DFT results

| compound | symmetry | functional | remark | result |
|---|---|---|---|---|
| Y9In3C2 | P-3m1, trigonal | r²SCAN | - | reflectance (450 nm) 48 %; reflectance (550 nm) 44 %; reflectance (633 nm) 47 %; reflectance (650 nm) 47 % |
| C13H12Cl2O5 | P2_1, monoclinic | r2SCAN+rVV10 | - | mean Bader charge (C) 0.33 e; mean Bader charge (H) 0.18 e; mean Bader charge (O) -1.19 e; mean Bader charge (Cl) -0.26 e |
| BiMg2O4 | Fd-3m | r²SCAN | - | states at the Fermi level per eV per atom of its element (Bi 6s) 0.077; states at the Fermi level per eV per atom of its element (Bi 6p) 0.003; states at the Fermi level per eV per atom of its element (O 2p) 0.056 |
| K2VSe2S | P-1, triclinic | r2SCAN+rVV10 | - | field gradient Vzz (V) 6.68 ×10²¹ V/m²; field gradient's asymmetry (V) 0.37; quadrupole coupling size (V) 8.40 MHz; highest NQR line (V) 1.77 MHz; field gradient Vzz (S) -2.05 ×10²¹ V/m²; field gradient's asymmetry (S) 0.26 |
| V3AlB4 | Pmmm, orthorhombic | r²SCAN | metallic, and in good metals electrons carry most of the heat | bulk over shear modulus 1.22; longitudinal sound speed 9.86 km/s; transverse sound speed 6.18 km/s; mean sound speed 6.80 km/s; Debye temperature 966 K; minimum lattice thermal conductivity 2.8 W/(m K) |
| Y5Ru2Ga | I4/mcm, tetragonal | r²SCAN | - | resistivity times mean free path along worst axis 26.8 ×10⁻¹⁶ Ω m²; spin polarisation of current -5 % |
| WO(Se2O5)(SeO3) | Cc, monoclinic | r2SCAN+rVV10 | - | energy of formation -1.18 eV per atom |
| BaSrNiZn | R3m, rhombohedral | r2SCAN+rVV10 | - | permittivity at 633 nm (ε1) -7.8; permittivity at 633 nm (ε2) 12 |
| Li3Y2ScS6 | C2/m, monoclinic | r²SCAN | - | energy of formation -2.08 eV per atom |
| Ca2CrZrO6 | P2_1/c, monoclinic | r2SCAN+U | - | net moment 0.20 μB per atom |
| Sr3GeBr2 | Immm, orthorhombic | r2SCAN+rVV10 | - | distance to the next valence band 0.64 eV |
| LaMgPd | P-62m, hexagonal | r²SCAN | - | states at the Fermi level per eV per atom of its element (La 5d) 1.19; states at the Fermi level per eV per atom of its element (La 4f) 0.13; states at the Fermi level per eV per atom of its element (Pd 4d) 0.12 |
| Sc3ZrAg2 | P4/mmm, tetragonal | r²SCAN | - | bulk modulus 81 GPa |
| YNb3Fe8 | P3m1, trigonal | r²SCAN | - | net moment 1.37 μB per atom |
| Ba2GeBi5 | I4mm, tetragonal | r2SCAN+rVV10 | - | electrons per atom (filled shells, Bi 6s) 1.9; band centre from the Fermi level (filled shells, Bi 6s) -10.78 eV; electrons per atom (filled shells, Bi 6p) 3.5; band centre from the Fermi level (filled shells, Bi 6p) -2.41 eV |
| Cs3WCl2F6 | C2/m, monoclinic | r2SCAN+U | - | nearest neighbours (W–F) 1.90 Å; nearest neighbours (Cs–F) 3.16 Å; nearest neighbours (Cs–Cl) 3.29 Å |